Task: estimate the rev-vdW-DF2 result for the band of the symmetric N-H stretch of NH2 bonded to Si (one mode per cell) at the reacting site after the step NH3(g) → NH2* + H* (at two bonded surface atoms (bare Si and bare Si)) on otherwise hydrogen-covered silicon (110) face (A_cell = 1.3 nm²) (remark: the product may have lower forms).
Answer: harmonic vibrational wavenumber ν̃ 3390 1/cm

Q: What does PBEsol give for the band of the symmetric C-H stretch of CH3 bonded to C (one mode per cell) at the reacting site after the step O-H* + Si(nPr)(OMe)3 → O-Si(nPr)(OMe)2* + MeOH on OH-terminated α-cristobalite SiO₂(101) with 4.9 single Si-OH groups per nm² (A_cell = 1.6 nm²) (remark: such values missed their lab check in r2SCAN+rVV10; the product may have lower forms)?
A: The harmonic vibrational wavenumber ν̃ is 2938 1/cm.